Compound, Space group, Theory, Result
Cu2 Ir1 Ni1, #99, DFT-r2SCAN, net magnetization 0.34 T; spin polarization ratio at the Fermi level 12 %
As1 Hf1 Zr1, #189, DFT-r2SCAN, EFG tensor eigenvalue V_zz for Hf -2.31 ×10²¹ V/m²; η of the EFG at Hf 0.34; Hf quadrupolar coupling magnitude 188 MHz; Hf NQR frequency ν_NQR (highest line) 39.8 MHz; EFG tensor eigenvalue V_zz for Zr -5.14 ×10²¹ V/m²; η of the EFG at Zr 0.44
C1 Hf1 Te1 Zr1, #187, DFT-r2SCAN, unscreened Drude plasma frequency ħω_p 3.34 eV; smallest eigenvalue of the unscreened plasma frequency tensor 2.89 eV; lowest plasmon energy 19.07 eV; solar energy absorption of an opaque layer 50 %; visible light transmission (VLT) through a 10 nm film 39 %; spectral width of the indefinite-permittivity range 0.00 eV
La2 Mg3 Zn2, #12, DFT-r2SCAN, bulk modulus B_0 44 GPa
N1 Sc6 Zr2, #15, DFT-r2SCAN, mean atoms-in-molecules (AIM) charge on Sc 0.85 e; mean atoms-in-molecules (AIM) charge on Zr -1.51 e; mean atoms-in-molecules (AIM) charge on N -2.10 e
RhIn3, Cmcm, DFT-r2SCAN, real relative permittivity (n² − k²) at 633 nm 2.4; ε″(633 nm) 21
Al1 Cu2 Hf2 In1 Pd2, #115, DFT-r2SCAN, absorption cross section per unit volume of a small sphere in water from 400 to 700 nm 17 μm²/μm³; absorption cross section per unit volume of a small sphere in water from 700 to 1350 nm 5.1 μm²/μm³
Hf6Fe5Ni, Immm, DFT-r2SCAN, EFG tensor eigenvalue V_zz for Ni -4.65 ×10²¹ V/m²; η of the EFG at Ni 0.05; Ni quadrupolar coupling magnitude 18.2 MHz; Ni NQR frequency ν_NQR (highest line) 9.12 MHz